DFT (PBEsol) run on Zn4B6O13 in I-43m finished: change of the mean refractive index with pressure = -0.75 10⁻³ per GPa, largest stress-optic coefficient = 3.98 per TPa, largest acousto-optic figure of merit for longitudinal sound = 0.52 10⁻¹⁵ s³/kg, largest Brillouin figure n⁷p²/ρv = 1.0 10⁻⁹ m² s/kg
r2SCAN+rVV10 run on NaLiHgGeSe4 in I-4 finished: change of the mean refractive index with pressure = 15.87 10⁻³ per GPa, largest stress-optic coefficient = 151 per TPa, largest acousto-optic figure of merit for longitudinal sound = 32.65 10⁻¹⁵ s³/kg, largest Brillouin figure n⁷p²/ρv = 454.5 10⁻⁹ m² s/kg
r2SCAN+rVV10 run on Si3B4O12 in P1 finished: change of the mean refractive index with pressure = 21.12 10⁻³ per GPa, largest acousto-optic figure of merit for longitudinal sound = 14.53 10⁻¹⁵ s³/kg, largest Brillouin figure n⁷p²/ρv = 217 10⁻⁹ m² s/kg
DFT (PBEsol) run on Bi₂O₃ in Pbca, no. 61 finished: change of the mean refractive index with pressure = 92.09 10⁻³ per GPa, largest stress-optic coefficient = 27.64 per TPa, largest acousto-optic figure of merit for longitudinal sound = 455.62 10⁻¹⁵ s³/kg, largest Brillouin figure n⁷p²/ρv = 1846.7 10⁻⁹ m² s/kg
r2SCAN+rVV10 run on α-AgSbS₂ in C2/c, no. 15 finished: change of the mean refractive index with pressure = 126.66 10⁻³ per GPa, largest stress-optic coefficient = 195.25 per TPa, largest acousto-optic figure of merit for longitudinal sound = 1150.18 10⁻¹⁵ s³/kg, largest Brillouin figure n⁷p²/ρv = 19590 10⁻⁹ m² s/kg
r2SCAN+rVV10 run on KInS₂ in R3̄m, no. 166 finished: change of the mean refractive index with pressure = 1.47 10⁻³ per GPa, largest stress-optic coefficient = 8.42 per TPa, largest acousto-optic figure of merit for longitudinal sound = 1.69 10⁻¹⁵ s³/kg, largest Brillouin figure n⁷p²/ρv = 88.0 10⁻⁹ m² s/kg
DFT (r2SCAN) run on HfMo2O8 in P213 finished: change of the mean refractive index with pressure = 4.89 10⁻³ per GPa, largest stress-optic coefficient = 8.03 per TPa, largest acousto-optic figure of merit for longitudinal sound = 2.20 10⁻¹⁵ s³/kg, largest Brillouin figure n⁷p²/ρv = 126.2 10⁻⁹ m² s/kg
r2SCAN+rVV10 run on RbAgH₃ in I4/mmm, no. 139 finished: change of the mean refractive index with pressure = 292.71 10⁻³ per GPa, largest stress-optic coefficient = 1355.4 per TPa, largest acousto-optic figure of merit for longitudinal sound = 13901.6 10⁻¹⁵ s³/kg, largest Brillouin figure n⁷p²/ρv = 89338.2 10⁻⁹ m² s/kg
r2SCAN+rVV10 run on Zn(IO₃)₂ in P2₁/c, no. 14 finished: change of the mean refractive index with pressure = 87.30 10⁻³ per GPa, largest stress-optic coefficient = 68.72 per TPa, largest acousto-optic figure of merit for longitudinal sound = 257.00 10⁻¹⁵ s³/kg, largest Brillouin figure n⁷p²/ρv = 1706.1 10⁻⁹ m² s/kg
r2SCAN+rVV10 run on InAlP₂ in I4̄2d, no. 122 finished: change of the mean refractive index with pressure = -7.08 10⁻³ per GPa, largest stress-optic coefficient = 21.3 per TPa, largest acousto-optic figure of merit for longitudinal sound = 10.57 10⁻¹⁵ s³/kg, largest Brillouin figure n⁷p²/ρv = 33.0 10⁻⁹ m² s/kg
r2SCAN+rVV10 run on Cs₄SeCl₂ in Cmmm, no. 65 finished: change of the mean refractive index with pressure = 109.34 10⁻³ per GPa, largest stress-optic coefficient = 41.34 per TPa, largest Brillouin figure n⁷p²/ρv = 851 10⁻⁹ m² s/kg
r2SCAN+rVV10 run on Hg(IO3)2 in P21 finished: change of the mean refractive index with pressure = 49.54 10⁻³ per GPa, largest stress-optic coefficient = 31.27 per TPa, largest acousto-optic figure of merit for longitudinal sound = 157.60 10⁻¹⁵ s³/kg, largest Brillouin figure n⁷p²/ρv = 1248.6 10⁻⁹ m² s/kg